HSE06 gives Cd5S4Se (I4/m, No. 87) (+2% uniaxial strain along [001], other dimensions held) a calculated Eg (direct) of 1.267 eV and a median of the optical transition energies of 5.276 eV.
GW (G0W0 from PBEsol) gives Na3ClI2 (Imm2, No. 44) a calculated band gap of 5.99 eV.
HSE06 gives MgIn2SeSTe2 (Cm, No. 8) an atomic volume of 31.8 A^3/atom.
AM05 predicts that Ir2Si (P-62m, No. 189) has a D(E) averaged from about 0.2 eV below to about 0.2 eV above EF of 0.890 states/eV per atom.
LAK gives CuPt2CoAl4 (Cmmm, No. 65) a D(E) averaged from about 0.2 eV below to about 0.2 eV above EF of 0.375 states/eV per atom.
PBEsol+D3(BJ) predicts that Sr5Ca (P4/mmm, No. 123) has a calculated band gap of 0.00 eV.
PBEsol gives Ti2Co4ZnAl (P4/mmm, No. 123) an E_form of -0.46 eV atom⁻¹.
PET-OMat-S (machine-learned potential) gives CsKZn2P2 (P-3m1) a single-crystal elastic constant C44 of 12.93 GPa, a νH of 0.232, a longitudinal sound speed in the polycrystalline material of 4.199 km/s, a transverse acoustic velocity vT in polycrystalline form of 2.481 km/s and a Debye temperature from elastic wave velocities of 272.5 K.
r2SCAN predicts that Ba4Sn3O10 (I4/mmm, No. 139) has an electron effective mass m* of 0.33 m_e.
TASK predicts that Zn3SeTe2 (Cc, No. 9) has a calculated band gap of 2.54 eV.
r2SCAN gives V2CrMo (P4/mmm, No. 123) (on the lattice of V2CrMn) a transverse acoustic velocity vT in polycrystalline form of 3.328 km/s and a Debye temperature from elastic wave velocities of 490.0 K.
HSE06 gives Cu2HgGeS4 (Ama2, No. 40) a calculated band gap of 0.00 eV. In the lab, Cu2HgGeS4 (high-temperature orthorhombic, Pmn21) shows a band gap of 1.6 eV.
PBEsol gives AgYPo2 (R-3m, No. 166) (remark: without LO-TO splitting) a highest optical phonon frequency at Γ of 146 cm^-1.
MACE-MPA-0 (machine-learned potential) gives LaAu2Li2 (I4/mmm, No. 139) (remark: without LO-TO splitting) a highest optical phonon frequency at Γ of 339 cm^-1.
HSE06 predicts that LaCu2BiO2Se2 (Cmm2) has a photon energy at which the absorption coefficient reaches 10 μm⁻¹ of 2.673 eV, a R at 589 nm of 27.61 %, a refractive index n (λ = 589 nm) of 3.211, a k (589 nm) of 0.106, a refractive index n (λ = 193 nm) of 2.875 and a k (193 nm) of 1.806.
PBEsol predicts that L21 TiRu2Si (+0.5% uniaxial strain along [110]) has a D(E) averaged from about 0.2 eV below to about 0.2 eV above EF of 0.035 states/eV per atom, an E_strain of 0.309 meV per atom and an axial stress under uniaxial loading (tensile positive) of 1.729 GPa.